clean C54 TiSi2(001) surface, surface Si atom (bonded to 2 Si and 3 Ti, and to O and C of the adsorbate; level with the adsorbate-free surface's top heavy atom; one of 2 alike) beside intact adsorbed Mo(CO)6, coverage 0.64 per nm² | r2SCAN+rVV10 (remark: the thin slab distorts; the surface is metastable, as it has a lower form; at best metastable, as a reacted form is lower) | lower end of the Si–Si bond-length range 2.46 Å | max. Si-Si bond distance 2.55 Å | distance from Si to its nearest bonded Ti neighbour 2.61 Å | maximum Si–Ti bond length 2.69 Å | r(Si_surf–O_ads) 1.77 Å | r(Si_surf–C_ads) 2.07 Å
hydrogen-passivated Si(110) surface with one H per outermost Si atom, surface Si atom (bonded to 3 Si, and to Si of the adsorbate; level with the adsorbate-free surface's top heavy atom) beside the adsorbed product of the step Si-H* + SiH3(NiPr2) → Si-SiH3* + HNiPr2, coverage 0.80 per nm² | r2SCAN+rVV10 (remark: the product may have lower forms) | lower end of the Si–Si bond-length range 2.35 Å | max. Si-Si bond distance 2.36 Å | length of the Si–Si bond to the adsorbate 2.35 Å